Calculated properties

Q: What does r2SCAN with semicore states give for a Ga atom (bonded to 4 O at 1.84 to 1.89 Å) in amorphous Ga-Zn mixed oxide with a molar Ga-to-Zn ratio of 1:1 (defect-free, quenched sample 6) (remark: such values missed their lab check; a learned potential made the glass; the sign means little, as η is near 1)?
A: The quadrupole coupling C_Q of ⁷¹Ga is 13.6 MHz.

Task: estimate the r2SCAN molecular dynamics result for one impact of a neutral 50 eV Kr atom on monoclinic HfO₂(1̄11) after fluorination to a coverage of 18.3 F/nm² (incident along the normal, aimed at a point 0.1 Å from the highest Hf atom, on a line that passes 0.54 Å from F 1.8 Å above the top and 0.10 Å from Hf at the top, slab at 0 K) (remark: one trajectory, not a mean).
Answer: greatest depth of the Kr (below the host's highest atom, negative above it) -1.44 Å, closest approach of the projectile to any F atom 1.60 Å, closest approach of the projectile to any Hf atom 1.83 Å, closest approach of the projectile to any O atom 2.22 Å, greatest recoil energy of any of the slab's O atoms 1.42 eV and greatest recoil energy of any of the slab's Hf atoms 13.59 eV

Q: What does hybrid DFT (HSE06) give for As_Ge in rutile germanium dioxide (charge 0, spin 1/2, about D2h symmetry, nucleus: O with 3 Ge at 1.87 to 1.91 Å, 4.42 Å from the atom with the most spin, mean of 8 alike) (remark: this charge is never the stable one)?
A: The principal ¹⁷O hyperfine value (smallest in size) is -6.70 MHz, the principal ¹⁷O hyperfine value (middle in size) is -6.75 MHz, the principal ¹⁷O hyperfine value (largest in size) is -9.26 MHz and the core-polarization part of the isotropic ¹⁷O hyperfine coupling is 0.47 MHz.

Q: What does HSE06 ΔSCF on r2SCAN geometries give for amorphous InGaZnO_x (In/Ga/Zn molar ratio 2/1/2) (defect-free) (remark: such values missed their lab check; a learned potential made the glass)?
A: The change in the mean binding-energy difference O 1s less Ga 2p (relative to crystalline β-Ga2O3, mean over 7 quenched samples) is -0.35 eV, the change in the mean binding-energy difference O 1s less Ga 2p (relative to crystalline β-Ga2O3, lowest of 7 quenched samples) is -0.43 eV, the change in the mean binding-energy difference O 1s less Ga 2p (relative to crystalline β-Ga2O3, highest of 7 quenched samples) is -0.27 eV, the scatter (1σ) of the change in the mean binding-energy difference O 1s less Ga 2p (over 7 quenched samples) is 0.05 eV, the change in the mean binding-energy difference O 1s less In 3d (relative to crystalline In2O3, mean over 7 quenched samples) is 0.03 eV and the change in the mean binding-energy difference O 1s less In 3d (relative to crystalline In2O3, lowest of 7 quenched samples) is -0.05 eV.

Task: estimate the PBEsol (partly with r2SCAN force constants) + T-matrix and Boltzmann transport result for N_O in indium gallium zinc oxide (ZnInGaO₄) (R3m) (ordered model, (3 Ga + 1 Zn)-coordinated O site, neutral, 1 unpaired electron, 1e20 defects/cm³) (remark: the same calculation in r2SCAN missed its lab check; leaves out scattering by the defect's spin or reorientation; the real, disordered material conducts heat much less well).
Answer: mean phonon-defect scattering rate from the mass change alone (1.5 THz) 0.00043 ns⁻¹

Task: estimate the r2SCAN+rVV10 result for the band of the symmetric Mo-O stretch of OH bonded to three Mo (one mode per cell) at the reacting site after the step H2O → OH* + H* (H2O dissociates at a bond to H) on adsorbate-free Mo(110) (1.1 nm² cell) (remark: such values missed their lab check in r2SCAN+rVV10; the product may have lower forms).
Answer: harmonic wavenumber 451 cm-1 and harmonic wavenumber with D in place of H 443 cm-1

Q: What does r2SCAN ΔSCF give for the N_O–Ti_Zr pair in monoclinic zirconia (charge -1, on the O site with 4 Zr at 2.15 to 2.27 Å, atom: Zr with 6 O at 2.06 to 2.28 Å and 1 N at 2.17 Å, 2.2 Å from the defect) (remark: such values missed their lab check, which had only other elements)?
A: The core-level Zr 3d binding-energy shift (relative to the perfect crystal) is -0.61 eV, the initial-state part of the Zr 3d shift (relative to the perfect crystal) is -0.46 eV and the final-state (screening) part of the Zr 3d shift (relative to the perfect crystal) is -0.15 eV.

Task: estimate the r2SCAN ΔSCF result for the Al_Sc–Va_O pair in bixbyite scandium oxide (charge +2, on the Sc site with 6 O at 2.08 to 2.16 Å, atom: Al with 5 O at 1.82 to 1.95 Å, part of the defect) (remark: such values missed their lab check, which had only other elements).
Answer: core-level Al 2p binding-energy shift (relative to Al on Sc's site at charge 0) 0.42 eV, initial-state part of the Al 2p shift (relative to Al on Sc's site at charge 0) 0.38 eV and final-state (screening) part of the Al 2p shift (relative to Al on Sc's site at charge 0) 0.04 eV